First-principles data

PBEsol gives orthorhombic SnTiO4 in No. 65 a cell volume per atom of 11.3 Å³/atom.